First-principles data

Crystal & Space group & System & Theory & Result \\
\hline
FeB-type TiSi & Pnma & Sb substituting for Ti, 1 in 16 & TM & N(E) within ~0.4 eV of EF 0.480 states/eV per atom \\
HfTi2N3 & P4/nmm & neutral Hf vacancy, 48-atom cell & HSE12 & N(E) within ~0.4 eV of EF 0.246 states/eV per atom \\
VPt3 & Pm-3m & Na substituting for Pt, 1 in 24 & DFT-PBEsol & N(E) within ~0.4 eV of EF 0.972 states/eV per atom; spin polarisation near the Fermi level 70.16 %; net spin magnetic moment per cell 10.62 Bohr magnetons; largest atomic spin magnetic moment 1.501 Bohr magnetons \\
B2 CoGa & Pm-3m, #221 & point defect Mg_Ga, substituted fraction x = 1/16 & DFT (r2SCAN) & N(E) within ~0.4 eV of EF 0.519 states/eV per atom \\
U3Fe2Si7 & P2/m, #10 & point defect Zr_U (next to 2 Fe and 12 Si), substituted fraction x = 1/6 & DFT (LDA) & N(E) within ~0.4 eV of EF 1.315 states/eV per atom; spin polarisation near the Fermi level 36.50 %; net spin magnetic moment per cell 5.005 Bohr magnetons; largest atomic spin magnetic moment 1.167 Bohr magnetons \\
Ba4SnP & P4/mmm & neutral Sn vacancy, 24-atom cell & HISS & N(E) within ~0.4 eV of EF 0.598 states/eV per atom \\
PtAuAg2 & Pmm2, #25 & neutral point defect Va_Ag (next to 6 Ag, 4 Au and 2 Pt), 32-atom simulation cell & hybrid DFT (HSE06) & N(E) within ~0.4 eV of EF 0.270 states/eV per atom \\
TaW3S3Se5 & Cm & neutral Se vacancy (site 1 of 5), 24-atom cell & GFN1-xTB (tight binding) & N(E) within ~0.4 eV of EF 0.279 states/eV per atom \\
SrAsF & Cmcm, #63 & - & PBEsol+D3(BJ) & N(E) within ~0.4 eV of EF 0.165 states/eV per atom \\
Mg3Y3Ir2Zn & P31m, #157 & - & r2SCAN+rVV10 & N(E) within ~0.4 eV of EF 0.598 states/eV per atom \\
Pt7Cu2 & P-31m & neutral Cu vacancy, 27-atom cell & hybrid DFT (HSE06) & N(E) within ~0.4 eV of EF 0.672 states/eV per atom \\
Sr2CuO3 & Immm, #71 & - & DFT (r2SCAN) & N(E) within ~0.4 eV of EF 0.123 states/eV per atom \\
Ba2SrCa & P4mm & Mg substituting for Ba (next to 8 Ba, 4 Ca and 2 Sr), 1 in 16 & r2SCAN+SOC & N(E) within ~0.4 eV of EF 1.341 states/eV per atom \\
L12 NbRh3 & - & point defect Na_Nb, 12.5% Na doping & DFT (r2SCAN) & N(E) within ~0.4 eV of EF 0.676 states/eV per atom \\
LaNi3GaB & P-31m, #162 & neutral point defect B_Ni, 36-atom simulation cell & HSE12s & N(E) within ~0.4 eV of EF 0.471 states/eV per atom \\
Cr4InGeC2 & P-6m2, #187 & - & hybrid DFT (HSE06) & N(E) within ~0.4 eV of EF 0.484 states/eV per atom \\